Calculations on B1 MgS with phonons at Γ and the response to a field (r²SCAN) yield a static dielectric constant εs (AMSET input) of 14.5 and an effective polar optical phonon energy ħω_po of 50 meV.
Calculations on CsK(BH4)2 (space group R-3m) with phonons at Γ and the response to a field (r²SCAN) yield a static dielectric constant εs (AMSET input) of 4.7 and an effective polar optical phonon energy ħω_po of 32 meV.
Calculations on MgZn2Se3 (space group Imm2) with phonons at Γ and the response to a field (r²SCAN+rVV10) yield a static dielectric constant εs (AMSET input) of 8.3 and an effective polar optical phonon energy ħω_po of 34 meV.
Calculations on Ga3O3(AsO4) (space group R3m) with phonons at Γ and the response to a field (r²SCAN) yield a static dielectric constant εs (AMSET input) of 9.6 and an effective polar optical phonon energy ħω_po of 64 meV.
Calculations on CuGa2AsTe2 (space group I-4m2) with phonons at Γ and the response to a field (r²SCAN+rVV10) yield a static dielectric constant εs (AMSET input) of 14.1 and an effective polar optical phonon energy ħω_po of 28 meV.
Calculations on AgMg2GaS4 (space group I-42m) with phonons at Γ and the response to a field (r²SCAN+rVV10) yield a static dielectric constant εs (AMSET input) of 7.2 and an effective polar optical phonon energy ħω_po of 46 meV.
Calculations on K2Sn2O3 (space group I213) with phonons at Γ and the response to a field (r²SCAN+rVV10) yield a static dielectric constant εs (AMSET input) of 8.7 and an effective polar optical phonon energy ħω_po of 48 meV.
With phonons at Γ and the response to a field (r²SCAN+rVV10), we obtain for MgGa2SnN4 (space group I-42m) a static dielectric constant εs (AMSET input) of 10.0 and an effective polar optical phonon energy ħω_po of 86 meV.
Calculations on Ca3BN3 (space group P4/mmm) with phonons at Γ and the response to a field (r²SCAN) yield a static dielectric constant εs (AMSET input) of 15.7 and an effective polar optical phonon energy ħω_po of 58 meV.
With phonons at Γ and the response to a field (r²SCAN+rVV10), we obtain for Mg2HgS3 (space group Fdd2) a static dielectric constant εs (AMSET input) of 9.2 and an effective polar optical phonon energy ħω_po of 29 meV.
With phonons at Γ and the response to a field (r²SCAN+rVV10), we obtain for MgGeSb2 (space group I-42d) a static dielectric constant εs (AMSET input) of 14.4 and an effective polar optical phonon energy ħω_po of 27 meV.
With phonons at Γ and the response to a field (r²SCAN+rVV10), we obtain for BeP2 (space group C2/c) a static dielectric constant εs (AMSET input) of 9.3 and an effective polar optical phonon energy ħω_po of 71 meV.
Calculations on Na2UTeO7 (space group Imma) (temperature: 900, bands: hse06, carriers: electrons, doping: 19) with phonons at Γ and the response to a field (r²SCAN) yield a static dielectric constant εs (AMSET input) of 18.0 and an effective polar optical phonon energy ħω_po of 40 meV.
With phonons at Γ and the response to a field (r²SCAN+rVV10), we obtain for ordered CdTe0.75S0.25 (space group Pmm2) a static dielectric constant εs (AMSET input) of 10.5 and an effective polar optical phonon energy ħω_po of 24 meV.
Calculations on Na2SiS3 (space group Cmc21) with phonons at Γ and the response to a field (r²SCAN) yield a static dielectric constant εs (AMSET input) of 6.3 and an effective polar optical phonon energy ħω_po of 37 meV.
Calculations on AlSe (space group P63/mmc) (temperature: 600, carriers: electrons, doping: 19) with phonons at Γ and the response to a field (r²SCAN+rVV10) yield a static dielectric constant εs (AMSET input) of 7.6 and an effective polar optical phonon energy ħω_po of 43 meV.
With phonons at Γ and the response to a field (r²SCAN+rVV10), we obtain for InGaAsP (space group R3m) (temperature: 600, bands: hse06, carriers: holes, doping: 19) a static dielectric constant εs (AMSET input) of 14.0 and an effective polar optical phonon energy ħω_po of 36 meV.
Calculations on Cu2Al2Te3S (space group C2) with phonons at Γ and the response to a field (r²SCAN) yield a static dielectric constant εs (AMSET input) of 9.9 and an effective polar optical phonon energy ħω_po of 38 meV.
Calculations on Mg2ZnS3 (space group Cc) with phonons at Γ and the response to a field (r²SCAN+rVV10) yield a static dielectric constant εs (AMSET input) of 6.9 and an effective polar optical phonon energy ħω_po of 49 meV.
Calculations on YAgTe2 (space group P-421m) with phonons at Γ and the response to a field (r²SCAN+rVV10) yield a static dielectric constant εs (AMSET input) of 17.2 and an effective polar optical phonon energy ħω_po of 21 meV.
With phonons at Γ and the response to a field (r²SCAN), we obtain for Zn2SiTe4 (space group I-42m) a static dielectric constant εs (AMSET input) of 10.5 and an effective polar optical phonon energy ħω_po of 22 meV.
With phonons at Γ and the response to a field (r²SCAN+rVV10), we obtain for Bi2S3 (space group Pnma) a static dielectric constant εs (AMSET input) of 65.8 and an effective polar optical phonon energy ħω_po of 27 meV.
Calculations on BeSiP2 (space group I-42d) with phonons at Γ and the response to a field (r²SCAN) yield a static dielectric constant εs (AMSET input) of 9.8 and an effective polar optical phonon energy ħω_po of 65 meV.
With phonons at Γ and the response to a field (r²SCAN+rVV10), we obtain for AgInTe2 (space group I-42d) a static dielectric constant εs (AMSET input) of 12.2 and an effective polar optical phonon energy ħω_po of 20 meV.